We ran HSE06+D3(BJ) on S₃Se₃Sn₂Zr in P3m1 (under 2 GPa) and found that its theoretical smallest direct gap is 1.506 eV.
When Si3C2 in Cm is calculated with r2SCAN, the volume is 11.9 Å³/atom.
We ran HISS on AlCu₂ in Cmmm (remark: doubtful: it relaxed to a cell whose proportions differ from the given one's by over 8%) and found that its theoretical band gap is 0.00 eV.
When CNNbTi in P2/m (at the lattice parameters of VTiCN) is calculated with HISS, the density of states within about 0.2 eV of the Fermi level is 0.220 states/eV per atom.
We ran r2SCAN on K4Pd2SO5 in Cm (remark: doubtful: the cell and its end members may not have kept one structure) and found that its energy of mixing from K2PdO3 and K2PdS3 in the C2/m structure is 53.35 meV/atom.
When AgNaPo in P4/nmm is calculated with PBEsol, the volume is 26.5 Å³/atom.
We ran vdW-DF3-opt2 on Ga4PAsSb2 in Pmm2 and found that its volume is 25.3 Å³/atom.
When ordered GaAlTe₀.₅S₁.₅Se in P1 is calculated with MACE-MPA-0 (machine-learned potential), the transverse speed of sound in a polycrystal is 2.262 km/s and the elastic Debye temperature is 252.6 K.
When AuCd-type IrMo (under biaxial strain of +2% in the (001) plane, other dimensions fixed) is calculated with vdW-DF2, the density of states within about 0.2 eV of the Fermi level is 0.822 states/eV per atom, the mean Fermi velocity is 4.999 10⁵ m/s, the energy relative to the unstrained cell is 23.17 meV/atom and the mean in-plane stress, positive in tension is 11.14 GPa.
We ran AM05 on half-Heusler ZrIrAs in F-43m and found that its volume is 18.7 Å³/atom.
We ran SevenNet-l3i5 (machine-learned potential) on ordered Mg₀.₂Hg₀.₄Zn₀.₄O in R3m and found that its bulk modulus is 102 GPa.
When LaNaPbSeTe₂ in Cmcm is calculated with r2SCAN, the hole mass (harmonic mean over directions) is 0.666 m_e.